First-principles data

cubic potassium tantalate, O-site N (N_O), sublattice concentration 1/24 | DFT (PBEsol) | cell length a 3.998 angstrom | average distance from the dopant site to its 2 nearest neighbors 2.015 angstrom | per-atom volume change ΔV/V_0 0.560 %
GeIn2Te4 (space group R3m) | r2SCAN+rVV10 | cell length a 4.207 angstrom | c-axis length 40.98 angstrom | density 6.444 g/cm³ | ⟨d_NN⟩ 2.893 angstrom | mean layer spacing 13.66 angstrom